Simulation summary

* PaTaO5 (space group C2/c): HSE calculated least direct gap 4.42 eV
* Cu2MgSnTe4 (copper magnesium tin telluride) (space group I-42m): HSE net magnetic moment 0.00 μB per atom
* Mn5B3 (space group I4/mcm): r²SCAN density 7.00 g/cm³, energy above competing phases 42 meV/atom, cohesive energy 4.65 eV/atom, states at Fermi level 0.39 per eV per atom
* Ti2GeSi3 (space group Pmmn), dilute Ga solute: r²SCAN heat of solution of Ga -0.25 eV, heat of solution of Ga at saturation -0.25 eV, change of volume by one atom of Ga -0.3 Å³, excess of the heat at saturation over that from the element 0.00 eV
* intermetallic CaPtGa2 (space group Cmcm): r²SCAN volume 19.1 Å³ per atom
* CrGe15Te8Se8 (space group P1): r²SCANh calculated band gap 1.15 eV
* ordered HgTe0.5S0.5 (11-20) surface (space group P3m1): r²SCAN+rVV10 surface energy 0.16 J/m²
* LuCu4Rh3(SO4)8 (space group C2/m): HSE calculated band gap with spin-orbit coupling 1.84 eV, density 3.75 g/cm³, energy above competing phases 51 meV/atom
* Ba3V2O8 (space group R-3m): r²SCAN+rVV10 shear modulus 38 GPa, Young's modulus 99 GPa
* Ca3SnTe4 (calcium tin telluride) (space group R-3m), (0001) surface plane: r²SCAN surface energy 0.28 J/m²
* Ti5Fe3 (space group Im-3m), (110) surface, slab: large: RPBE adsorption energy of H by RPBE -0.84 eV, adsorption energy of CH3 by RPBE 0.04 eV, adsorption energy of H less that of CH3 by RPBE -0.87 eV
* Heusler ScCu2Al: r²SCAN energy above competing phases -17 meV/atom, states at Fermi level 0.37 per eV per atom
* TlV2Te4 (thallium vanadium telluride) (space group C2/m): r²SCAN+rVV10 (remark: the magnetic order is undecided) net magnetic moment 0.00 μB per atom
* BiAs (space group R3m), (01-15) surface: r²SCAN surface energy 0.36 J/m²
* MgRh2Ge (space group Fm-3m), (221) surface: r²SCAN+rVV10 surface energy 1.80 J/m²
* GaHf6N4 (space group Cmcm): r²SCAN net magnetic moment 0.00 μB per atom